formula & case & theory & remark & mean ICOHP of the intact back bonds to Ru before the modification (surface Al bonded to 2 H of the added atoms) [eV] & mean ICOHP of the intact back bonds to Ru after the modification (surface Al bonded to 2 H of the added atoms) [eV] \\
\hline
initially bare RuAl(110), after adsorbing 8.0 H per nm² & 1.00 nm² cell & r2SCAN+rVV10 & from a provisional projection; r2SCAN+rVV10's magnetism here may be an artefact & -1.89 & -1.66 \\